Calculated properties

BaHfN2 (space group P4/nmm) by the study of doping limits (r2SCAN, against HSE06's band edges) => E$_{C}$ − E$_{F}$ at the n-type doping limit -0.83 eV, p-type doping limit above the VBM 0.33 eV, larger of the doping-limit offsets E$_{C}$ − E$_{lim}$(n) and E$_{lim}$(p) − E$_{V}$ 0.33 eV
Ge3Si13 (space group P1) by the study of doping limits (r2SCAN, against HSE06's band edges) => E$_{C}$ − E$_{F}$ at the n-type doping limit -1.07 eV, p-type doping limit above the VBM -1.45 eV, lower of the n-type and p-type doping limits -1.45 eV
monoclinic GaSbB$_{2}$O$_{6}$ (space group C2, monoclinic) by the study of doping limits (r2SCAN, against HSE06's band edges) => E$_{C}$ − E$_{F}$ at the n-type doping limit 1.20 eV
monoclinic mercury cadmium telluride (Hg$_{2}$CdTe$_{3}$) (space group Cc, monoclinic) by the study of doping limits (r2SCAN+rVV10, against HSE06's band edges) => E$_{C}$ − E$_{F}$ at the n-type doping limit -0.43 eV, p-type doping limit above the VBM -0.32 eV, lower of the n-type and p-type doping limits -0.43 eV